Simulation summary

## Cr3GeC (space group No. 63)
r2SCAN results
magnetization M: 0.00 Bohr magnetons per atom

## YNi5P2 (space group No. 71)
r2SCAN results
magnetization M: 0.10 Bohr magnetons per atom

## Mn3NiAs2 (space group Pmc21)
r2SCAN results
magnetization M: 0.00 Bohr magnetons per atom

## WSi2O6 (space group No. 15)
r2SCAN+U results
magnetization M: 0.22 Bohr magnetons per atom

## Ba2CuSi2O7 (space group No. 15)
r2SCAN results
magnetization M: 0.00 Bohr magnetons per atom

## La3RuIn (space group No. 2)
r2SCAN results
magnetization M: 0.09 Bohr magnetons per atom

## VPd12Ga3 (space group No. 123)
r2SCAN results
magnetization M: 0.00 Bohr magnetons per atom

## NaHg2F6 (space group No. 12)
r2SCAN+rVV10 results
magnetization M: 0.00 Bohr magnetons per atom

## G-phase Ta6Co16Ge7
r2SCAN results
magnetization M: 0.00 Bohr magnetons per atom

## Fe2IrPd2Pt2 (space group No. 12)
r2SCAN results
magnetization M: 1.24 Bohr magnetons per atom

## Ni3RhIr2 (space group No. 70)
r2SCAN results
magnetization M: 0.10 Bohr magnetons per atom

## C12H12CoN10O2S2 (space group P21/c)
r2SCAN+rVV10 results
magnetization M: 0.08 Bohr magnetons per atom

## Hf2Ti3Ga4 (space group No. 14)
r2SCAN results
magnetization M: 0.00 Bohr magnetons per atom

## Li2LaCeO2Se2 (space group No. 99)
r2SCAN results
magnetization M: 0.00 Bohr magnetons per atom

## Sr2LaPuO6 (space group P21/c)
r2SCAN+U results
magnetization M: 0.00 Bohr magnetons per atom

## Cu2Mg(PO4)2 (space group C2)
r2SCAN+U results
magnetization M: 0.00 Bohr magnetons per atom

## YbCr2Al20 (space group No. 227)
r2SCAN results
magnetization M: 0.14 Bohr magnetons per atom

## NiPt3B (space group No. 12)
r2SCAN results
magnetization M: 0.00 Bohr magnetons per atom

## C6H8FeN10O2S2 (space group C2/c)
r2SCAN+rVV10 results
magnetization M: 0.14 Bohr magnetons per atom

## Ca2SnVO6 (space group P21/c)
r2SCAN+U results
magnetization M: 0.10 Bohr magnetons per atom

## Sr2CdPtO6 (space group P21/c)
r2SCAN results
magnetization M: 0.20 Bohr magnetons per atom

## PuOsB4 (space group No. 65)
r2SCAN results
magnetization M: 0.00 Bohr magnetons per atom

## D022 VPd3
r2SCAN results
magnetization M: 0.00 Bohr magnetons per atom

## RbCuMn2Cl7 (space group No. 119)
r2SCAN+U results
magnetization M: 0.82 Bohr magnetons per atom